Computed values

Within r2SCAN+U, NaFeF4 (C2/c) is found to have a mass density of 3.43 g/cm³. In experiments on NaFeF4 (NaNbO2F2 type, P21/c), the density is 3.28 g/cm³ (single crystal, measured density).

Within r2SCAN+rVV10, PbTeS3 (Pnma) is found to have a mass density of 5.82 g/cm³ and a cohesive energy (E_coh) of 3.22 eV/atom.

Within r²SCAN, VI2 (Pbcn) is found to have a mass density of 5.34 g/cm³, an energy relative to competing phases of 99 meV/atom and a cohesive energy (E_coh) of 3.16 eV/atom. When VI2 (P-3m1) is measured, the cohesive energy is 3.4 eV per atom (heats of formation). When VI2 (hexagonal, P-3m1) is measured, the density is 5000 kg/m³, or 5 g/cm³.

Ti3BiN (Cmcm) was studied in r²SCAN, where its mass density equals 7.61 g/cm³, its energy relative to competing phases equals 44 meV/atom, its cohesive energy (E_coh) equals 5.15 eV/atom and its DOS at E_F equals 0.73 per eV per atom.

Within r²SCAN, Ca4TeSeS2 (R-3m) is found to have a mass density of 3.44 g/cm³, an energy relative to competing phases of 35 meV/atom and a cohesive energy (E_coh) of 4.64 eV/atom.

Within r2SCAN+rVV10, SrPd2Cd2 (I4/mmm) is found to have a mass density of 7.58 g/cm³, a cohesive energy (E_coh) of 3.11 eV/atom and a DOS at E_F of 0.343 per eV per atom.

TlLaHf2S6 (Pmc21) was studied in r2SCAN+rVV10, where its mass density equals 6.39 g/cm³ and its cohesive energy (E_coh) equals 5.62 eV/atom.

YAuIn (P-62m) was studied in GGA-PBE, where its mass density equals 9.55 g/cm³, its energy relative to competing phases equals -54 meV/atom, its cohesive energy (E_coh) equals 3.96 eV/atom and its DOS at E_F equals 0.383 per eV per atom.

Within r2SCAN+U, LaCeFe2O6 (Pmc21) is found to have a mass density of 6.65 g/cm³ and an energy relative to competing phases of 32 meV/atom.

Within r²SCAN, Ba2CuReO6 (P63mc) (ISPIN = 1) is found to have a mass density of 7.38 g/cm³ and a cohesive energy (E_coh) of 5.50 eV/atom.

CdIBr (R3m) was studied in r2SCAN+D4, where its mass density equals 5.36 g/cm³ and its energy relative to competing phases equals 16 meV/atom.

Within r²SCAN, K8Fe3S8 (C2) is found to have a mass density of 2.33 g/cm³ and a cohesive energy (E_coh) of 3.50 eV/atom.

CsNbTe3 (Pnna) was studied in r2SCAN+rVV10, where its mass density equals 5.69 g/cm³, its cohesive energy (E_coh) equals 3.81 eV/atom and its DOS at E_F equals 0.25 per eV per atom.

Fe3TiO5 (P1) was studied in r2SCAN+U, where its mass density equals 5.12 g/cm³ and its energy relative to competing phases equals 108 meV/atom.

Within GGA-PBE, LiBa2Si3 (Fmmm) is found to have a mass density of 3.76 g/cm³, an energy relative to competing phases of 5 meV/atom, a cohesive energy (E_coh) of 3.62 eV/atom and a DOS at E_F of 0.194 per eV per atom.

Within r2SCAN+rVV10, Ba2HOCl (Cmme) is found to have a mass density of 4.46 g/cm³, an energy relative to competing phases of 41 meV/atom and a cohesive energy (E_coh) of 4.43 eV/atom.

PO2 (R3m) was studied in GGA-PBE, where its mass density equals 1.84 g/cm³, its energy relative to competing phases equals 26 meV/atom and its cohesive energy (E_coh) equals 5.02 eV/atom. As measured, PO2 (phase not stated) has a density of 2.54 g/cm³ (294 K, orthorhombic).

Within r²SCAN, Gd2O2Se (P-3m1) is found to have a mass density of 7.83 g/cm³, an energy relative to competing phases of -105 meV/atom and a cohesive energy (E_coh) of 6.59 eV/atom.

Within r2SCAN+rVV10, Rb4MgI6 (Im-3m) is found to have a mass density of 3.51 g/cm³, an energy relative to competing phases of 56 meV/atom and a cohesive energy (E_coh) of 2.79 eV/atom.

Within r²SCAN, VCoP2 (P-3m1) is found to have a mass density of 5.50 g/cm³, an energy relative to competing phases of 58 meV/atom, a cohesive energy (E_coh) of 4.73 eV/atom and a DOS at E_F of 0.52 per eV per atom.

Within r²SCAN, NaNbO2F2 (P21/c) is found to have a mass density of 3.88 g/cm³, an energy relative to competing phases of -28 meV/atom and a cohesive energy (E_coh) of 5.58 eV/atom.

K2V3SbO10 (Pna21) was studied in r2SCAN+U, where its mass density equals 3.50 g/cm³ and its energy relative to competing phases equals 19 meV/atom.

Within r²SCAN, Ac3SiBi2 (C2/m) is found to have a mass density of 8.30 g/cm³, an energy relative to competing phases of 64 meV/atom, a cohesive energy (E_coh) of 4.32 eV/atom and a DOS at E_F of 0.17 per eV per atom.

Within r²SCAN, LaIrSbO (P4/nmm) is found to have a mass density of 9.68 g/cm³, an energy relative to competing phases of 9 meV/atom, a cohesive energy (E_coh) of 6.03 eV/atom and a DOS at E_F of 0.31 per eV per atom.